Ti7W6 (#166) | SCAN+rVV10 (remark: doubtful: it includes the strain energy of another functional's geometry) | ΔEf 0.03 eV per atom